Calculated properties

Calculations on tricarbonyl(cycloheptatriene)molybdenum adsorbed on a full inhibitor layer of (dimethylamino)trimethylsilane (bound by SiMe3(NMe2) + H* → SiC3H9* + C2H7N; 2.8 per nm²) on OH-terminated amorphous SiO₂ (4.1 OH nm⁻²) (1.45 nm² periodic slab, gas held at 10 Pa) with transition-state theory on r2SCAN+rVV10 (remark: not checked against measurements; one patch of a glass that a learned potential made; the slab has a lower form; with estimated vibrations) yield a base-10 logarithm of the equilibrium fractional coverage of the intact adsorbate at 250 °C, without reactions of -9.0.